r²SCAN on r²SCAN+rVV10 geometries predicts that a free-standing (0001) film of 4 cation layers cut from layered hexagonal (P63/mmc) GaN (indexed on a 3.3 × 3.3 × 4.7 Å cell, bare) (remark: not checked against measurements) has an E_surf (mean of both faces) of 0.41 J m-2, a relative energy (bulk P63mc wurtzite taken as zero) of 619.4 meV per cation, an energy of the crystal that it was cut from relative to the bulk wurtzite (P63mc) phase of 498.2 meV per cation and an abs. face-to-face vacuum-level offset of 0.03 eV.